Calculated properties

Ga2S2Te (No. 109), Ca_Ga, 4.17% Ca
functional: r2SCAN
calculated largest E_g near the Fermi energy: 1.569 eV
calculated HOMO-LUMO gap: 0.727 eV

selenium (No. 152), Be_Se, 3.7% Be
functional: HSE12
remark: doubtful
calculated largest E_g near the Fermi energy: 1.583 eV
calculated HOMO-LUMO gap: 1.583 eV
expt.: undoped Se (P3121): band gap = 1.8 eV (0 K)

AlGa5P5As (No. 1), S_P (site 4 of 5), 1 in 10
functional: MS2
calculated largest E_g near the Fermi energy: 0.299 eV
calculated HOMO-LUMO gap: 0.000 eV

NaBH3 (P-1), Li substituting for Na, 1 in 12
functional: HSE06
calculated largest E_g near the Fermi energy: 5.925 eV
calculated HOMO-LUMO gap: 5.925 eV